DFT results

* Ga2P3O9F3 [No. 176]: hybrid DFT (HSE06) calculated Eg 7.16 eV
* Ga6MnLa [No. 123]: DFT (r2SCAN) calculated Eg 0.00 eV
* RhZnKF6 [No. 74]: DFT (r2SCAN) calculated Eg 1.84 eV
* Ti2Ca5N6 [No. 15]: DFT (r2SCAN) calculated Eg 2.19 eV
* AlInF6 [No. 12]: hybrid DFT (HSE06) calculated Eg 7.32 eV
* Cs2SnICl3 [I4mm]: hybrid DFT (HSE06) calculated Eg 2.05 eV
* Sn2GeSi [No. 122]: DFT (r2SCAN) calculated Eg 0.31 eV
* Sb2OTe2 [No. 12]: hybrid DFT (HSE06) calculated Eg 0.41 eV
* C20H24F6N6O2Si [No. 2]: r2SCAN+rVV10 calculated Eg 2.93 eV
* PuCu2Ba2Se5 [No. 12]: r2SCAN+rVV10 calculated Eg 0.11 eV
* Ga2TiSc8 [No. 12]: DFT (r2SCAN) calculated Eg 0.00 eV
* Mo2Gd2O7 [No. 88]: hybrid DFT (HSE06) calculated Eg 0.91 eV
* V4P3 [No. 12]: DFT (r2SCAN) calculated Eg 0.00 eV
* Sr3Ga3Ge2TaO14 [No. 150]: GW (G₀W₀@r2SCAN) calculated Eg 6.17 eV
* La6SnGe2Te3 [C2/m]: hybrid DFT (HSE06) calculated Eg 0.00 eV
* NpAc5N6 [No. 12]: hybrid DFT (HSE06) calculated Eg 0.00 eV